formula  case  functional  remark  result
initially bare amorphous InGaZnO4, after adsorbing 6.0 HBr per nm²  reaction HBr(g) → HBr(surface, split or whole), 1.16 nm² cell  r²SCAN+rVV10  not checked against measurements; a rebuilt layer, which a real surface needn't reach; one patch of a glass that a learned potential made  integral reaction energy at this coverage, averaged from zero coverage -2.09 eV; average ΔE of reaction over the coverage range from 3.4 per nm² to the present coverage -1.40 eV
surface reaction HCN_ads → CH_ads + N_ads on Ir(111) with 3.9 × 10¹⁴ cm⁻² of preadsorbed C  surface cell area 1.03 nm²  rev-vdW-DF2  the barrier may be too high, as the path starts above the reactants' lowest state; the layer rearranges into a higher form than its reference, and a lower one may exist; the search may have missed a lower arrangement of the layer  length of the breaking C-N bond in the transition state 1.73 angstrom; imaginary frequency of the transition state (magnitude, rigid slab) 487 1/cm; net adsorbate charge at the transition state from Bader analysis -0.75 e; ΔE_ZPE‡ for the forward reaction -0.06 eV